Simulation summary

Task: estimate the DD-RSH-CAM result for Y substituting for Ga in ordered Ga$_{0.75}$Al$_{0.25}$P (P$\bar{4}$3m) (alloy with ordered site occupancies).
Answer: single stable charge state of the dopant 0.00 e